Calculated properties

crystal	symmetry	system	theory	remark	site spin magnetisation (Voronoi-cell integration) [electrons]
baddeleyite-type HfO2	-	Nb_Hf–F_O center, charge -1, spin 1/2, on the O site with 3 Hf at a mean 2.08 Å, about C1 symmetry, nucleus: Hf with 7 O at 2.05 to 2.26 Å, 5.69 Å from the atom with the most spin	r2SCAN on HSE06 geometries	this charge is never the stable one	-0.006
4H-SiC	P63mc	Be_C, 4H polytype, charge +3, spin 1/2, on the quasi-cubic site of C, about C1 symmetry, nucleus: Si with 3 C at 1.82 to 1.89 Å and 1 Be at 2.24 Å, 3.4 Å from the atom with the most spin	DD-PBE0 on HSE06 geometries	-	0.172
A-type La2O3	-	Mn_La, charge -1, spin 5/2, about C3v symmetry, nucleus: La with 7 O at 2.39 to 2.73 Å, 5.83 Å from the atom with the most spin, mean of 3 alike	DFT-HSE06	-	0.000